DFT results

We ran hybrid DFT (HSE06) on a Zn atom (bonded to 4 O at 1.92 to 2.21 Å; 2.6 Å from the defect's centre; 6.2 Å into the amorphous InGaZnO4 from the interface) at an O vacancy with added F (charge +1; 6.4 Å into the amorphous InGaZnO4 from the interface) in a stack of all-amorphous SiO<sub>2</sub>-on-InGaZnO<sub>4</sub> stack (remark: one small model of the interface) and found that its ground-state IAO charge of Zn is 1.52 e.
When a Zn atom (bonded to 3 O at 1.94 to 2.05 Å and 1 N at 2.21 Å; bonded to the added N; 0.3 Å into the amorphous InGaZn4O7 from the interface) at an O vacancy with 2 N in place of 2 O beside it (charge +5; spin moment 1 μB; 0.9 Å into the amorphous Al2O3 from the interface) in a stack of all-amorphous Al<sub>2</sub>O<sub>3</sub>-on-InGaZn<sub>4</sub>O<sub>7</sub> stack is calculated with hybrid DFT (HSE06) (remark: one small model of the interface; includes a wider rearrangement of the stack; atoms move off their sites), the ground-state IAO charge of Zn is 1.49 e.